HSE06 run on wurtzite AlN, Mg_Al-Ga_Al, charge 0, spin 1/2, about Cs symmetry, nucleus: N with 3 Al at 1.88 to 1.89 Å and 1 Ga at 1.95 Å, 2.99 Å from the atom with the most spin finished: principal ¹⁴N hyperfine value (smallest in size) = -0.88 MHz, principal ¹⁴N hyperfine value (middle in size) = -0.93 MHz, principal ¹⁴N hyperfine value (largest in size) = 9.86 MHz, core-polarization part of the isotropic ¹⁴N hyperfine coupling = -3.51 MHz
r2SCAN+rVV10 run on Ir(111) with fcc-site O at one-quarter-monolayer coverage in a (2×2) arrangement, band of the wag of CH2 bonded to C and Ir (one mode per cell) at the reacting site after the step Ru(EtCp)2 → C14H17Ru* + H* (Ru(EtCp)2 dissociates at a C-H bond of an ethyl's CH3), computational cell 1.0 nm² in area (remark: not checked against measurements; the product may have lower forms) finished: infrared intensity (per cell, field normal to the surface) = 0.1 km/mol
PBEsol on rescaled r2SCAN geometries run on WSi₂ (I4/mmm, no. 139), unsupported 1.14-nm-thick nanosheet with (110) faces, made, 5-atomic-layer slab, ordered N adsorption on the top side at a coverage of 5.6 × 10¹⁴ atoms/cm², conduction along [11̄0] at 300 K (remark: not checked against measurements) finished: ballistic conductance per width (Fermi level shifted by -0.2 eV) = 6.21 G₀/nm, ballistic conductance per width (Fermi level shifted by -0.1 eV) = 6.27 G₀/nm, ballistic conductance per width (Fermi level shifted by +0.1 eV) = 6.64 G₀/nm, ballistic conductance per width (Fermi level shifted by +0.2 eV) = 5.63 G₀/nm
HSE06 run on a Si dangling bond (backed by three O) with P in place of the Si near the interface of SiO2 on Si0.5Ge0.5(001) strained to Si, 3.2 Å into the amorphous SiO2 from interface 2 (remark: one site in one model; not checked against measurements) finished: passivation reaction energy (negative if exothermic) exchanging atoms with black P and Si (Fermi level at mid-gap of Si0.5Ge0.5) = 0.84 eV
LAK on r2SCAN geometries run on InSb:Mg (F-43m, N_Mg = 2.3×10²⁰ cm⁻³, 1.56% of In sites), ordered doping with neutral centers, lattice parameters constrained to undoped r2SCAN+rVV10 values, excluding spin-orbit coupling (remark: the same calculation in HSE06 missed its lab check) finished: rise of the absorption edge (undoped host with as many holes in rigid bands) = 0.270 eV, optical effective mass (undoped host with as many holes in rigid bands) = 0.371 m_e, unscreened plasma energy (undoped host with as many holes in rigid bands) = 0.916 eV
PBE0-D3(BJ)/SMD//B3LYP-D4 run on Si–N bond scission by aqueous HF/H₃PO₄ in the SiN_x model cluster Si(NH₂)₃-N(SiH₃)₂, 3 additional explicit water molecules, 1 M preassociated etchant, associative pathway (remark: this method missed its lab check; in ωB97M-V/SMD it lies below a neighboring minimum, so is no barrier from that side) finished: Gibbs energy of the sixth transition state relative to the separated reactants (H transfer, 25 °C) = -72.3 kJ/mol
TASK on r2SCAN geometries run on Fd-3m diamond containing 5.5×10²¹ cm⁻³ of substitutional Ge (3.12% of all C sites), periodic charge-neutral doping, pristine r2SCAN lattice constants, SOC not included (remark: not checked against measurements) finished: shift of the valence band edge on doping (aligned at the host's cores) = 0.358 eV, spectral weight kept by the valence band edge = 86 %, share of the valence band edge on Ge = 8.5 %, shift of the conduction band edge on doping (aligned at the host's cores) = 0.029 eV, spectral weight kept by the conduction band edge = 92 %, share of the conduction band edge on Ge = 7.2 %
r2SCAN on HSE06 geometries run on polar orthorhombic HfO₂ (Pca2₁, no. 29), N_O-C_O, charge state 0, total spin 1/2, O sites with CN = 4 (avg. O–Hf 2.18 Å) and CN = 4 (avg. 2.18 Å), point group ≈ C1 (remark: the electron may be partly the host's own) finished: net spin on all the C atoms = 0.55 electrons, net spin on all the Hf atoms = 0.16 electrons, net spin on all the N atoms = 0.15 electrons, net spin on all the O atoms = 0.14 electrons
r2SCAN+rVV10 run on structurally distorted (100)-oriented cubic TaN with a bare surface, Cl atom (bonded to Ta of the surface; one of 2 alike) of reacted GeCl4 (split into Cl2Ge (on Ta) and 2 × Cl (on Ta)), adsorbate coverage of 0.65 per nm² (remark: the thin slab distorts; the surface is metastable, as it has a lower form; other products may be lower) finished: bond length Cl-Ta (to the surface) = 2.39 Å, height above the adsorbate-free surface's top heavy atom = 1.8 Å
DD-PBE0 on r2SCAN geometries run on interstitial Bi atom in amorphous hydrogenated silicon nitride, a-SiN:H, containing 20 at.% H, E_F = E_CBM − E_g/2 (remark: not checked against measurements; the glass is a bond-switching model; no lower charge was tried) finished: most stable charge state = 0.00 e
harmonic transition-state theory on r2SCAN+rVV10//rev-vdW-DF2 run on reaction Ti(CH3)2Cp2* → Ti(CH3)Cp2* + CH3* on N/Ti-terminated TiN(100) (remark: the same calculation in rev-vdW-DF2 missed its lab check on barriers; the barrier may be too low, as DFT didn't follow the whole path) finished: log10 of the forward rate constant in s⁻¹ (200 °C) = 11.1, log10 of the forward rate constant in s⁻¹ (300 °C) = 11.4, log10 of the forward rate constant in s⁻¹ (400 °C) = 11.6, log10 of the backward rate constant in s⁻¹ (300 °C, per site at unit coverages) = 5.0, log10 of the reaction probability per collision from the gas (300 °C) = 0.0
HISS run on N on Si's site near the interface of pseudomorphic Si0.75Ge0.25 on Si(001), 7.9 Å from interface 1 on the Si₀.₇₅Ge₀.₂₅ side, at a site with 1 Ge and 3 Si nearest neighbours (remark: one site in one model; the same calculation in HSE06 missed its lab check) finished: transition level above valence band of Si0.75Ge0.25 (+1/0) = 0.19 eV, transition level above valence band of Si0.75Ge0.25 (0/-1) = 0.84 eV
ωB97X-D3(BJ) run on gas-phase silylation Ir(hfac)(CO)2 + Si2H6 → Ir(SiH3)(CO)2 + SiH3OC(CF3)(CHC(CF3)(O)), hfac: hexafluoroacetylacetonate finished: transition-state entropy at 298 K and 1 bar (relative to the separated reactants, singlet path, step 1 of 2) = -169.9 J/(mol K), zero-point contribution to the transition-state enthalpy (relative to the separated reactants, singlet path, step 1 of 2) = 4.2 kJ/mol
r2SCAN+rVV10 run on an α-In2Se3-type monolayer of GaInS3 (S-Ga-S-In-S from the bottom), the polar form is the one with its fourfold metal below, in the reversed form with its fourfold metal above, on the polar form's lattice (remark: not checked against measurements) finished: valence band maximum relative to the vacuum above (at 0.36 of the way from Γ to M) = -5.973 eV, conduction band minimum relative to the vacuum above (at Γ) = -3.933 eV
rev-vdW-DF2//r2SCAN+rVV10 run on 4H-SiC(112̄0), clean before adsorbing 3.7 S nm⁻², reaction S(g) → S(surface), periodic surface cell, 1.07 nm² in area (remark: r2SCAN+rVV10 missed its lab check on metals) finished: mean reaction energy (from zero up to this coverage) = -4.87 eV
r2SCAN+rVV10 run on Se vacancy with added Cl near the interface of amorphous HfO₂ on monolayer WSe₂, d = 1.6 Å from interface 1 into ML WSe₂ (remark: one site in one model; not checked against measurements) finished: passivation reaction energy (negative if exothermic) exchanging atoms with Cl2 molecules (Fermi level at mid-gap of monolayer WSe2) = -2.34 eV, passivation reaction energy (negative if exothermic) from HCl, releasing 1/2 H2 (Fermi level at mid-gap of monolayer WSe2) = -1.38 eV
HISS run on wurtzite GaN, V_Ga-Fe_Ga, total magnetic moment 2 μB for q = 0 and 3 μB for q = -1 (remark: the spin is unsure; may be a broken-symmetry spin state; such values missed their lab check) finished: vertical emission energy if radiative (electron capture at charge 0) = 1.49 eV, vertical photoionization energy (electron release from charge -1) = 2.89 eV, vertical emission energy if radiative (hole capture at charge -1) = 1.17 eV, vertical photoionization energy (hole release from charge 0) = 2.57 eV
HSE06 run on rutile SnO₂ (P4₂/mnm, no. 136), Nb_Sn-Al_Sn, charge +1, spin 1/2, about Cs symmetry, nucleus: Sn with 6 O at 2.05 to 2.10 Å, 4.63 Å from the atom with the most spin, mean of 2 alike finished: net spin on the atom (in its Voronoi cell) = 0.000 electrons, net s spin on the atom (in its PAW sphere) = -0.001 electrons, net d spin on the atom (in its PAW sphere) = 0.001 electrons
ωB97M-V/SMD//B3LYP-D4 run on Si-O bond breaking by H₃PO₄(aq) plus H₃O⁺(aq) in SiO₂ modeled as a Si(OSiH₃)₂(OH)-OSiH₃ cluster, 3 additional explicit water molecules, 1 M preassociated etchant, associative pathway (remark: this method missed its lab check; the change with temperature is unreliable) finished: Gibbs energy barrier at 80 °C (largest rise from the reactants or any minimum reached first) = 92.2 kJ/mol, log10 of the Eyring rate per bond in s⁻¹ (80 °C, 1 mol/L of preassociated etchant) = -0.8, log10 of the Eyring rate per bond in s⁻¹ (160 °C, 1 mol/L of preassociated etchant) = -0.5
B2GP-PLYP-D3(BJ)//ωB97X-D3(BJ) run on gas-phase dissociative electron attachment e⁻ + MnCp(CO)(PH3) → MnCp(CO)⁻ + PH3 (remark: not checked against measurements; a ground state's spin is unsure; spin-contaminated) finished: thermochemical threshold energy at 0 K = 0.33 eV
r2SCAN run on interstitial H near the Si₂N₂O/Si(001) interface, depth 8.4 Å in Si (interface 1), bonded to 2 Si in charge state +1 and to 1 Si in charge state -1 (remark: one site in one model; the same calculation in HSE06 missed its lab check) finished: effective correlation energy U (charge 0) = -0.12 eV
LAK on r2SCAN geometries run on amorphous InGaZnO_x (In/Ga/Zn molar ratio 1/3/2), O atom (bonded to 2 Ga and 1 Zn; 2.20 Å from the defect) at an O vacancy (charge +2; the missing O was bonded to 1 In, 1 Ga and 2 Zn; nearest metals Ga at 1.9 Å, Zn at 2.3 Å, Zn at 2.3 Å, In at 2.8 Å and Zn at 3.4 Å) (remark: such values missed their lab check; a learned potential made the glass) finished: quadrupole coupling C_Q of ¹⁷O = 4.96 MHz
r2SCAN run on IrAl (Pm3̄m, no. 221), gold diffusing by the vacancy mechanism, on the Ir sublattice, in a pair with one Ir vacancy finished: Bader charge of Au (in the lowest state) = -1.62 e, magnetic moment of Au (in the lowest state) = 0 μB, relaxation volume (in the lowest state) = -0.5 Å³, shortest Au-Al distance (in the lowest state) = 2.59 Å, shortest Au-Ir distance (in the lowest state) = 2.95 Å
r2SCAN run on amorphous indium-gallium oxide (2:1 In:Ga), O atom (bonded to 3 In and 1 Ga; 3.15 Å from the defect) at interstitial H (charge -1; as a hydroxyl; nearest metals In at 2.5 Å, Ga at 2.7 Å, In at 2.8 Å, In at 2.8 Å and Ga at 2.9 Å) (remark: not checked against measurements; a learned potential made the glass; it may ionize in a larger cell; metals trap two of the electrons, and in HSE06 such forms are almost never as stable as charge +1; includes a lasting rearrangement of the glass; without the cell's charged background, about 0.2 eV higher per unit of positive charge; with the core hole its sign may differ) finished: initial-state O 1s binding-energy shift (relative to its element's mean in the defect-free film) = -0.74 eV, initial-state O 1s binding-energy shift (relative to the same atom without the defect) = -0.25 eV